antiperovskite BiMg3N, Bi_{i} center / r2SCAN with HSE06 band edges (remark: further charges may be stable) / (+3/+1) transition level above the valence band: 0.14 eV / (+3/+1) transition level below the conduction band: 1.12 eV / (+1/0) donor level above the valence band: 0.38 eV / (+1/0) donor level below the conduction band: 0.88 eV / (0/-1) acceptor level above the valence band: 0.58 eV / (0/-1) acceptor level below the conduction band: 0.68 eV
PdNa6P2 (No. 166) / r2SCAN shifted to the HSE06 gap / optical absorption coefficient for vertical transitions at a wavelength of 589 nm: 17 per μm
I-42d ZnCN2(100) on Ibam SiS2(110) / r2SCAN+rVV10 with HSE06 band edges (remark: this method missed its lab check) / hole barrier from ZnCN2 into SiS2: 0.30 eV / electron barrier from SiS2 into ZnCN2: 1.35 eV
Ga2CuCoLa (No. 129) / r2SCAN+SOC / orbital moment μL of Cu for spins parallel to the a axis: -0.002 μ_B
Pt3Cu2Au (P-3m1), 197Au Mössbauer spectrum / DFT-r2SCAN / ΔEQ(Au): 0.27 mm/s / zz component of the Au electric-field-gradient tensor in its principal axis system: 2.52 ×10²¹ V/m² / asymmetry parameter of the electric field gradient at Au: 0.00
V2Ir3Pt (Cmmm) / DFT-r2SCAN / magnetic Curie temperature: 207 K
OsNaRbF6 (No. 149), 189Os Mössbauer effect / DFT-r2SCAN / quadrupole coupling eQV_zz at the Os site: 28.74 mm/s / zz component of the Os electric-field-gradient tensor in its principal axis system: 40.3 ×10²¹ V/m² / asymmetry parameter of the electric field gradient at Os: 0.41
ScY2N3 (No. 164), Mn_{Sc} center, growth conditions giving the lowest defect formation energy / r2SCAN with HSE06 band edges (remark: further charges may be stable) / defect formation energy E^f for a mid-gap Fermi level: 0.76 eV
RhCuRb2Br6 (No. 164) / r2SCAN+rVV10 shifted to the HSE06 gap / optical absorption coefficient for vertical transitions at a wavelength of 589 nm: 5.8 per μm
InAlAs2(110) with a VIr3 overlayer / r2SCAN with HSE06 band edges (remark: this method failed its lab check) / n-type Schottky barrier: 0.55 eV / p-type Schottky barrier: 0.81 eV
dimolybdenum carbide (101) covered by palladium(001) / r2SCAN+rVV10 / interfacial cleavage energy: 3.88 J/m² / metal–substrate work of adhesion Wa (not exceeding 2σ_metal): 3.88 J/m² / Young's contact angle: 32 °
FeAl2Si2 (C2/m) / DFT-r2SCAN / stiffness matrix element C46: 9.5 GPa
La3Ge3Cl2 (No. 12), negative charge carriers (e⁻) / HSE06+SOC / thermopower at room temperature for a doping level of 1e+18 cm⁻³: -7 uV/K / thermopower at room temperature for a doping level of 1e+19 cm⁻³: -7 uV/K / thermopower at room temperature for a doping level of 1e+20 cm⁻³: -7 uV/K
anatase titanium(IV) oxide, Si_{i} center, growth conditions giving the lowest defect formation energy / r2SCAN with HSE06 band edges (remark: further charges may be stable) / ΔEf(q = +4) with the Fermi energy at the VBM: -13.49 eV / ΔEf(q = +3) with the Fermi energy at the VBM: -9.92 eV / ΔEf(q = +2) with the Fermi energy at the VBM: -6.32 eV / ΔEf(q = +1) with the Fermi energy at the VBM: -2.70 eV / ΔEf(q = 0) with the Fermi energy at the VBM: 0.93 eV
vanadium tetraphosphide (No. 15) / DFT-r2SCAN / stiffness matrix element C13: 10.4 GPa / stiffness matrix element C23: -18.3 GPa / stiffness matrix element C33: 145 GPa
K2HgGeBr6 (R3) / r2SCAN+rVV10 / zz component of the Hg electric-field-gradient tensor in its principal axis system: 2.76 ×10²¹ V/m² / asymmetry parameter of the electric field gradient at Hg: 0.00 / Hg quadrupolar coupling magnitude: 25.8 MHz / highest nuclear quadrupole resonance frequency of mercury: 12.9 MHz
Au2SrS2 (No. 141), Mn_{Sr} center, growth conditions giving the lowest defect formation energy / r2SCAN+rVV10 with HSE06 band edges / ΔEf(q = +1) with the Fermi energy at the VBM: 0.96 eV / ΔEf(q = 0) with the Fermi energy at the VBM: 1.23 eV
CrNa3Cl6 (No. 163) / r2SCAN+SOC / Cr orbital moment for magnetization along the c axis: -0.017 μ_B
CrBi2Tl3Se6 (No. 12) / r2SCAN+SOC / magnetic anisotropy energy density: 0.019 MJ/m³ / magnetocrystalline anisotropy energy: 0.038 meV per magnetic atom
NiNbTe5 (No. 63) / r2SCAN+SOC (remark: The undoped crystal's own electrons and holes change the coefficient by 10 μV/K or more up to 10²¹ per cm³ at 300 K, up to 10²¹ at 600 K and up to 10²¹ at 900 K, and the second set's often at heavier doping and lower temperature too. Those values, of which some even have their sign reversed, hang on the overlap, and on giving electrons and holes the same relaxation time. r2SCAN can close a real gap. HSE06 gives these bands no gap) / S_undoped(300 K): -1 uV/K / S_undoped(600 K): -1 uV/K / S_undoped(900 K): -3 uV/K
lithium selenide (110) deposited on trigonal silica(01-11) / r2SCAN+rVV10 / work of separation (WoS): 0.85 J/m² / dipole potential step across the interface: -0.12 eV
BiInAu4 (No. 216) / DFT-r2SCAN / zz component of the Au electric-field-gradient tensor in its principal axis system: -25.4 ×10²¹ V/m² / asymmetry parameter of the electric field gradient at Au: 0.00 / Au quadrupolar coupling magnitude: 336 MHz / highest nuclear quadrupole resonance frequency of gold: 168 MHz
Al2CuAsSe2 (No. 119) / GW (G0W0 from r2SCAN) / calculated lowest direct bandgap: 2.07 eV / calculated band gap in the presence of spin-orbit coupling: 2.04 eV / calculated minimum direct band gap with spin-orbit coupling: 2.04 eV
Al3Ir2NiTi2Hf (No. 38) / DFT-r2SCAN / zz component of the Ir electric-field-gradient tensor in its principal axis system: 34.0 ×10²¹ V/m² / asymmetry parameter of the electric field gradient at Ir: 0.16 / Ir quadrupolar coupling magnitude: 671 MHz / highest nuclear quadrupole resonance frequency of iridium: 337 MHz
W4MgO12 (No. 1) / r2SCAN+U / 1D u_rms(Mg) at 298 K: 0.090 Å / 1D u_rms(W) at 298 K: 0.056 Å / 1D u_rms(O) at 298 K: 0.080 Å
Cr2RhIr (Pmm2) / DFT-r2SCAN / antiferromagnetic-to-paramagnetic transition temperature: 695 K / width of the magnon spectrum: 338 meV
glassy Si2N2O, F_{N} center, mean across sites / DFT-HSE06 (remark: this method failed its lab check in oxides; a learned potential made the glass; the carrier often lies away from the defect) / (+1/0) donor level above the valence band: 1.43 eV / (+1/0) donor level below the conduction band: 3.26 eV / (+2/0) transition level above the valence band: 1.73 eV / (+2/0) transition level below the conduction band: 2.95 eV
MgPdPtAu (Pmmm) / DFT-r2SCAN / zz component of the Pt electric-field-gradient tensor in its principal axis system: -8.81 ×10²¹ V/m² / asymmetry parameter of the electric field gradient at Pt: 0.14 / zz component of the Au electric-field-gradient tensor in its principal axis system: -11.6 ×10²¹ V/m² / asymmetry parameter of the electric field gradient at Au: 0.69
Ti5Sr2Ba3O15 (No. 12), single point on the r2SCAN geometry / G0W0 from r2SCAN, plus r2SCAN's shift by spin-orbit coupling / calculated electronic band gap: 3.24 eV [measured: Ba0.6Sr0.4TiO3 (alloy, Pm-3m): optical gap = 3.1 eV (ceramic, UV-vis absorption)]
LaAuSb2 (P4/nmm) / BEEF-vdW / elastic tensor component C11: 98.1 GPa / elastic tensor component C12: 41.0 GPa / elastic tensor component C13: 46.2 GPa / elastic tensor component C33: 76.4 GPa
M-type terbium orthotantalate, Ta_{Tb} center, growth conditions giving the lowest defect formation energy / r2SCAN with HSE06 band edges (remark: further charges may be stable) / defect formation energy E^f for a mid-gap Fermi level: -0.92 eV
GaYLaGe (No. 38) / DFT-r2SCAN / magnetization M: 0.00 μB/atom